reduced-density amorphous InGaZnO$_4$ (ρ = 4.75 g cm⁻³), In atom (neighbours O at 2.05, 2.11, 2.12, 2.16 and 2.23 Å; nearest metal In at 3.28 Å; 4.94 Å from the defect) at an O vacancy (charge +1; the missing O was bonded to 1 In and 2 Zn; nearest metals In at 1.9 Å, Zn at 2.4 Å, Zn at 2.7 Å, Ga at 3.2 Å and Ga at 3.4 Å) / HSE06 on r2SCAN geometries (remark: not checked against measurements; a learned potential made the glass; this method's Ga and In couplings were 30 to 70% too small in two measured radicals; the isotropic part lacks core polarization; this form is never the stable one in HSE06) / ¹¹⁵In Fermi contact hyperfine coupling: 164 MHz / smallest-magnitude eigenvalue of the In-115 hyperfine matrix: 163 MHz / principal hyperfine parameter A$_{ii}$ of ¹¹⁵In (second largest in magnitude): 164 MHz / largest-magnitude principal value of the ¹¹⁵In hyperfine tensor: 166 MHz